Simulation summary

| Compound | Space group | System | Theory | Remark | Surface energy [J/m2] |
|---|---|---|---|---|---|
| kesterite copper zinc tin selenide | I4̄ | (112) facet | r²SCAN+rVV10 | - | 0.58 |
| AuZr | P4/mmm | (211) facet | r²SCAN+rVV10 | - | 1.79 |
| karrooite (magnesium dititanate) | - | (023) facet | r²SCAN+rVV10 | - | 1.03 |
| AlMg₁₁Ba | C2/m | (131̄) facet | r²SCAN | - | 0.77 |
| Sn₆HfTe₈ | R3̄ | (011̄5) facet | r²SCAN+rVV10 | perhaps lowered by a distortion | 0.22 |
| Zr8Pd3In | P4/mmm | (111) surface | r²SCAN | - | 1.83 |
| GaZnGeAs₃ | P222₁ | (201) facet | r²SCAN | - | 0.84 |
| Al₂CuTc | P4/mmm | (211) facet | r²SCAN | - | 2.13 |
| CdZn3Se4 | P-43m | (310) surface | r²SCAN+rVV10 | perhaps lowered by a distortion | 0.69 |
| Nb4Fe2N | Fd-3m | (110) surface | r²SCAN | - | 2.70 |
| Sc2TeO6 | P321 | (10-11) surface | r²SCAN | - | 1.38 |
| NdNaO₂ | R3̄m | (0001) facet | r²SCAN | - | 0.71 |
| Zn₇PbTl₂₄Cl₄₀ | I4̄m2 | (100) facet | r²SCAN | perhaps lowered by a distortion | 0.16 |
| Bi₂Au₂Cs | I4/mmm | (213) facet | r²SCAN+rVV10 | - | 0.38 |
| Cu₇Ge | Fm3̄m | (100) facet | r²SCAN | - | 1.51 |
| ZnSrGe₂ | Cmcm | (131) facet | r²SCAN | - | 0.65 |